Simulation summary

DFT-r2SCAN gives RbBr [Pm-3m] (+2.25% shear strain between [001] and [110]) an energy relative to the unstrained structure of 0.427 meV atom⁻¹ and a shear stress of 0.173 GPa. DFT-PBE predicts that Fe3Rh3AsP2 [Pm] has an avg. 1NN shell distance (Rh site) of 2.707 Å. DFT-PBE predicts that Sr3NbRu2O9 [Cmmm] (-2% biaxial strain in the (001) plane) has a lattice parameter along the a axis of 5.535 Å, a cell length b of 16.63 Å, a lattice parameter c of 4.063 Å, a mass per unit volume of 6.235 g/cm3, a mean distance to the closest neighbouring atom of 2.116 Å and a shortest O nearest-neighbour distance of 1.942 Å. DFT (LDA) gives YScN2 [R-3m] a density of states N(E) averaged over approximately EF ± 0.4 eV of 0.045 states/eV per atom and an energy relative to the ordered C2/m structure of -19.05 meV atom⁻¹. DFT-PBEsol predicts that MgMnSn2H6 [Amm2] has a density of states N(E) averaged over approximately EF ± 0.2 eV of 0.259 states/eV per atom, a spin polarization near EF of -39.67 % and a largest on-site spin moment of 2.666 μB. DFT (LDA) gives GeSi9 [R3m] (-3% biaxial strain in the (0001) plane) (remark: doubtful: the gap is so narrow that the bands may be crossed or inverted) a theoretical energy gap of 0.06 eV. DFT (LDA) predicts that CuZnO2 [P-4m2] has a mean atomic volume of 11.2 A^3/atom. HSE06@PBE gives Mg2ZnO3 [P-3m1] (-2% biaxial strain in the (0001) plane) a theoretical direct band gap of 5.551 eV.